Computed values

| Compound | Space group | System | Functional | Remark | Result | measured |
|---|---|---|---|---|---|---|
| lanthanum cobalt palladium antimonide (LaCoPdSb2) | No. 129 | (110) facet, 6.8 Å thick film | HSE12s | - | density of states N(E) averaged over approximately E_F ± 0.2 eV 0.517 states/eV per atom | - |
| sodium bismuth zirconium oxide (NaBiZr2O6) | No. 146 | - | r2SCAN | - | computed largest eigenvalue gap in the neighborhood of the Fermi level 3.704 eV; computed energy separation between the highest filled and lowest empty states 3.704 eV | - |
| Ca5Si2Bi | No. 69 | neutral calcium self-interstitial (Ca_i), 32-atom cell, μ_i = μ_i(pure element) | HSE06 | doubtful: it includes the strain energy of another functional's geometry | defect formation enthalpy ΔH_f 3.0 eV | - |
| Ta3Nb3Pt2 | R32 | (10-10) surface, 8.4 Å film | HSE03 | doubtful: it includes the strain energy of another functional's geometry | γ_surf 2.7 J m-2 | - |
| Ca3Sn intermetallic | No. 176 | (10-10) facet, 12.4 Å thick film | vdW-DF3-opt1 | - | work function φ 2.9 eV | - |
| TiPtSi | Pnma | neutral Ti-on-Si antisite, 24-atom cell, from the pure elements | SevenNet-l3i5 (machine-learned potential) | - | defect formation enthalpy ΔH_f 1.6 eV | - |
| pyrite iridium oxide | - | zinc dopant on an iridium site (ZnIr), 1/16 substitution | PBEsol | - | density of states N(E) averaged over approximately E_F ± 0.4 eV 0.582 states/eV per atom | - |
| LiCa2NTe | No. 123 | cobalt dopant on a lithium site (CoLi), 1/6 substitution | PBEsol | - | net spin magnetisation per cell 2.078 μ_B; largest atomic spin magnetic moment 1.691 μ_B | - |
| copper bismuth oxide (Cu2BiO3) | No. 14 | - | PBEsol | - | density of states N(E) averaged over approximately E_F ± 0.4 eV 0.424 states/eV per atom; shear modulus (VRH average) 21.93 GPa; VRH-averaged elastic modulus E 61.59 GPa; Poisson's ratio (Hill) 0.404; longitudinal sound velocity v_l (polycrystalline) 4.127 km s⁻¹; S-wave velocity of the polycrystalline material 1.655 km s⁻¹ | - |
| Al2Ge2O7(001) slab | No. 15 | 13.7 Å thick film | LDA | - | electron affinity (EA) 4.7 eV | - |
| CaIr2Sn2 intermetallic | No. 129 | (110) facet, 6.5 Å thick film | HISS+SOC | - | density of states N(E) averaged over approximately E_F ± 0.2 eV 0.385 states/eV per atom | - |
| BaHBr2 | No. 6 | - | rSCAN | - | hole eff. mass (directional harmonic avg.) 3.544 mₑ | - |
| scandium manganese iron carbide (ScMnFe2C) | No. 123 | boron dopant on a carbon site (BC), 1/8 substitution | PBEsol | - | cell parameter a 3.817 Å; cell parameter along the c axis 3.801 Å; doped-site bond distance d_avg, averaged over the 6 nearest neighbours 1.953 Å; atomic volume change ΔΩ/Ω_0 0.717 % | - |
| ScAsSe | No. 139 | neutral carbon at an interstitial site (C_i), 30-site supercell | r2SCAN | - | max. displacement of host atoms 0.300 Å | - |
| AlSn4 intermetallic | No. 68 | (001) facet, 6.6 Å thick film | HSE06 | doubtful: it includes the strain energy of another functional's geometry | γ_surf 0.5 J m-2 | - |
| strontium gold nitride (Sr4Au2N) | No. 139 | (100) facet, 12.6 Å thick film | BEEF-vdW | - | density of states N(E) averaged over approximately E_F ± 0.2 eV 0.526 states/eV per atom | - |
| Hf3Si | I-4 | - | rVV10 | doubtful: it includes the strain energy of another functional's geometry | formation energy per atom -0.4 eV/atom | - |
| V8Ru intermetallic | No. 139 | (101) facet, 8.4 Å thick film | WC | doubtful: it includes the strain energy of another functional's geometry | γ_surf 3.0 J m-2 | - |
| NaBC(11-20) slab | No. 194 | 8.4 Å thick film | HSE06 | - | computed bandgap energy 1.9 eV | - |
| Sn4S3SeTe4 | No. 156 | vanadium dopant on a tin site (site 1 of 4), 1/12 substitution | r²SCAN+D3(BJ) | - | cell parameter a 3.897 Å; cell parameter along the c axis 25.18 Å; doped-site bond distance d_avg, averaged over the 6 nearest neighbours 2.548 Å; atomic volume change ΔΩ/Ω_0 -1.006 % | - |
| silver gold tin antimonide (AgAu7Sn8Sb8) | No. 1 | - | PBEsol | - | calculated density 9.534 g/cm^3; average nearest-neighbour interatomic distance 2.721 Å; cell parameter a 6.678 Å; unit-cell edge length b 6.756 Å; cell parameter along the c axis 13.17 Å; average distance d_avg from Au to the 6 nearest atoms 2.744 Å | - |
| CaY3In8 | R3m | - | r2SCAN | - | density of states N(E) averaged over approximately E_F ± 0.4 eV 0.506 states/eV per atom | - |
| luzonite Cu3AsS4 | - | germanium dopant on an arsenic site (GeAs), 1/4 substitution | LDA | doubtful: it includes the strain energy of another functional's geometry | substitutional energy -1.3 eV | - |
| Zr4Co7Ge3Si3 | No. 160 | neutral zirconium monovacancy (VZr) (13-fold site), 34-site supercell | r²SCAN+rVV10 | doubtful: the average over energy may be far from the value at the Fermi level itself, and can even change the other way | density of states N(E) averaged over approximately E_F ± 0.4 eV 0.471 states/eV per atom | - |
| Gd4RhIn intermetallic | No. 216 | - | MACE-MPA-0 (machine-learned potential) | - | shear modulus (VRH average) 27.55 GPa; VRH-averaged elastic modulus E 71.52 GPa; C11 94.54 GPa; C12 41.22 GPa; C44 28.16 GPa; Poisson's ratio (Hill) 0.298 | - |
| lanthanum zinc silicide (La4Zn3Si5) | No. 187 | aluminum dopant on a zinc site (AlZn) (site 2 of 2), 1/9 substitution | PBEsol | doubtful | substitutional energy -0.1 eV | - |
| LaAuZnAs2 | P3m1 | neutral Zn vacancy, 45-atom cell, from the pure elements | r²SCAN+SOC | doubtful: it includes the strain energy of another functional's geometry | defect formation enthalpy ΔH_f 0.8 eV | - |
| strontium aluminum antimonide (Sr6AlSb2) | No. 189 | (10-10) facet, 7.5 Å thick film | BLYP | - | work function φ 1.0 eV | - |
| silver(311) slab | - | 12.2 Å thick film | LDA | - | work function φ 4.7 eV | Ag (Fm-3m): work function = 4.64 eV |
| lithium barium phosphide (LiBaP) | No. 187 | neutral lithium monovacancy (VLi), 54-site supercell | r²SCAN+D4 | doubtful: the moment doesn't fit the electron count, so bands are partly filled on this k-mesh | net spin magnetisation per cell 0.745 μ_B; largest atomic spin magnetic moment 0.093 μ_B | - |
| rubidium beryllium chloride (RbBeCl3) | No. 36 | - | PBEsol | - | lowest q = 0 optical phonon frequency ν_opt (minus sign if imaginary) 39.83 cm⁻¹ | - |
| strontium gold arsenide (SrAuAs) | No. 109 | (110) facet, 6.2 Å thick film | r2SCAN | - | electron affinity (EA) 3.0 eV | - |